## cubic AlAs (aluminum arsenide) (F-43m, cubic), slip by 1/6[11-2] on (111), glide set, biaxially compressed by 2% parallel to the slip plane
PBEsol on r2SCAN geometries results
remark: not checked against measurements
unstable SFE with out-of-plane relaxation only: 1385 mJ/m²
generalized stacking fault energy (GSFE) at the end of the slip path, relaxed only normal to the fault plane: 8.8 mJ/m²

## cubic AlSb (aluminum antimonide) (F-43m, cubic), slip by 1/2[110] on (001), interlayer distance across the slip plane: 1.54 Å
LDA on r2SCAN geometries results
remark: not checked against measurements
unstable SFE with out-of-plane relaxation only: 1516 mJ/m²

## cubic ZnTe (zinc telluride) (F-43m, cubic), slip by 1/2[1-10] on (111), on the shuffle plane, hole density n_h = 2×10²⁰ /cm³ (free carriers)
PBEsol on r2SCAN geometries results
remark: not checked against measurements
unstable SFE with out-of-plane relaxation only: 714 mJ/m²

## cubic Al (aluminum) (Fm-3m, cubic), slip by 1/6[11-2] on (111), normal strain of −3% across the plane (negative = compressive), σ_⊥ held at the resulting value and its work included
LDA on r2SCAN geometries results
remark: not checked against measurements
unstable SFE with out-of-plane relaxation only: 224 mJ/m²
generalized stacking fault energy (GSFE) at the end of the slip path, relaxed only normal to the fault plane: 161 mJ/m²

## cubic Ni3Si (trinickel silicide) (Pm-3m, cubic), slip by 1/2[110] on (001), interlayer distance across the slip plane: 1.73 Å
RPBE on r2SCAN geometries results
remark: not checked against measurements
unstable SFE with out-of-plane relaxation only: 1372 mJ/m²
generalized stacking fault energy (GSFE) at the end of the slip path, relaxed only normal to the fault plane: 548 mJ/m²

## cubic GaSb (gallium antimonide) (F-43m, cubic), slip by 1/2[1-10] on (111), on the shuffle plane, slip plane compressed equibiaxially by 2%
HSE06 on r2SCAN geometries results
remark: not checked against measurements; the cell has little or no gap
unstable SFE with out-of-plane relaxation only: 1053 mJ/m²

## Be (P63/mmc), slip by 1/3[-1-123] on (11-22)
PBEsol on r2SCAN geometries results
remark: not checked against measurements
unstable stacking-fault energy, also relaxed sideways: 1850 mJ/m²

## InAs (P63mc), slip by 1/3[2-1-10] on (0001), in the shuffle set
LDA on r2SCAN geometries results
remark: not checked against measurements
unstable stacking-fault energy, also relaxed sideways: 699 mJ/m²

## hexagonal Ru (ruthenium) (P6_3/mmc, hexagonal), slip by 1/3[-12-10] on (10-10), normal strain of −3% across the plane (negative = compressive), σ_⊥ held at the resulting value and its work included
RPBE on r2SCAN geometries results
remark: not checked against measurements
unstable SFE with out-of-plane relaxation only: 1499 mJ/m²

## cubic InSb (indium antimonide) (F-43m, cubic), slip by 1/2[1-10] on (111), shuffle plane, 2% in-plane biaxial tension
r2SCAN results
remark: not checked against measurements
unstable stacking-fault energy, also relaxed sideways: 702 mJ/m²
u_max/u_slip on the γ-line, relaxed both normal to the plane and sideways: 0.5

## cubic CdSe (cadmium selenide) (F-43m, cubic), slip by 1/2[1-10] on (111), shuffle-set slip
r2SCAN results
remark: not checked against measurements
unstable SFE with out-of-plane relaxation only: 495 mJ/m²
fractional slip displacement at the energy maximum, relaxed only along the plane normal: 0.5
peak restoring shear stress from the GSFE curve, normal-only relaxation: 3.88 GPa

## cubic NbC (niobium carbide) (Fm-3m, cubic), slip by 1/2[1-10] on (111)
RPBE on r2SCAN geometries results
remark: not checked against measurements
unstable stacking-fault energy, also relaxed sideways: 1477 mJ/m²

## cubic GaP (gallium phosphide) (F-43m, cubic), slip by 1/2[1-10] on (111), shuffle-set slip
HSE06 on r2SCAN geometries results
remark: not checked against measurements
unstable SFE with out-of-plane relaxation only: 1580 mJ/m²

## PdGe (Pnma), slip by [010] on (001), between atomic planes 0.98 Å apart, axes b < a < c
LDA on r2SCAN geometries results
remark: not checked against measurements
unstable stacking-fault energy, also relaxed sideways: 1018 mJ/m²

## orthorhombic TiSi2 (titanium disilicide) (Fddd, orthorhombic), slip by 1/2[1-10] on (001), cut between planes with d = 2.13 Å, axes chosen so that c > a > b
RPBE on r2SCAN geometries results
remark: not checked against measurements
unstable SFE with out-of-plane relaxation only: 1313 mJ/m²

## Mo (Im-3m), slip by 1/2[1-11] on (110)
PBEsol on r2SCAN geometries results
remark: not checked against measurements
unstable SFE with out-of-plane relaxation only: 1489 mJ/m²